Crystal	Case	Method	Remark	Hf 4f7/2 binding energy shift relative to the substrate peak [eV]	Hf 4f7/2 core-level shift excluding final-state screening, relative to the same line of the substrate [eV]	Final-state term of ΔEB(Hf 4f7/2) relative to the substrate peak [eV]
hydroxylated m-HfO2(001) slab with 7.6 bridge-bonded OH per nm² of surface	Hf atom (in C6H17HfN2O; bonded to 2 N and O, and to 3 O of the surface) of the adsorbed product of the step O-Hf(NEtMe)3* + H2O → O-Hf(NEtMe)2(OH)* + HNEtMe (earlier: Hf(NEtMe)4 binds at O-H and loses NEtMe as HNEtMe), adsorbed at an areal density of 0.95/nm²	r2SCAN ΔSCF on r2SCAN+rVV10 geometries	its lab check passed, but had no case like this; the product may have lower forms; less sure for a transition metal in a compound	-0.57	-0.68	0.11